near-interfacial interstitial H in a stack of nitrided SiO2 on the polar faces of 4H-SiC (2.1 Å into the 4H-SiC from interface 2, the C face, (000-1), of 4H-SiC against nitrided SiO2, bonded to 1 C at charge +1, bonded to 1 C at charge -1) was studied in HSE06 (remark: one site in one model; this method missed its lab check), where its C-13 isotropic hyperfine constant (A_iso) on the maximum-spin atom, charge state 0 equals 91.8 MHz.